Cs3K2NaP3H3 (R3) by DFT-HSE06 -> mixing energy relative to CsNaPH and CsKPH in the P3m1 structure 0.639 meV atom⁻¹